Simulation summary

- polar Pca2_1 Hf₀.₅Zr₀.₅O₂(001) slab between two RuAl(110) electrodes held at the same potential, 8 cation planes thick, ordered alloy, CsCl-type RuAl strained to fit the film, abrupt single-domain model, polarization counted from cubic fluorite, with 1/2 N added for each outermost cation at its top interface, polarized away from the top interface, at the interface that the polarization points toward: r2SCAN+rVV10 (remark: not checked against measurements; the film reconstructed here) area-normalised count of contacts from film zirconium to electrode ruthenium 8.8 per nm², minimum d(Zr–Ru) across the interface (film Zr, electrode Ru) 2.49 Å, avg. contact length, film Zr to electrode Ru 3.14 Å, area-normalised count of contacts from film hafnium to electrode ruthenium 7.6 per nm², minimum d(Hf–Ru) across the interface (film Hf, electrode Ru) 2.59 Å, avg. contact length, film Hf to electrode Ru 3.11 Å
- shorted metal-ferroelectric-metal structure of Pca2_1 Hf₀.₅Zr₀.₅O₂(001) with O-terminated RuO₂(100) as top and bottom electrodes, 8 cation planes thick, ordered alloy, rutile RuO2 strained to fit the film, abrupt single-domain model, polarization counted from cubic fluorite, with 1/2 N added for each outermost cation at its top interface, polarized away from the top interface, at the interface that the polarization points toward: r2SCAN+rVV10 (remark: not checked against measurements; the film reconstructed here) area-normalised count of contacts from film zirconium to electrode ruthenium 7.6 per nm², minimum d(Zr–Ru) across the interface (film Zr, electrode Ru) 2.95 Å, avg. contact length, film Zr to electrode Ru 3.23 Å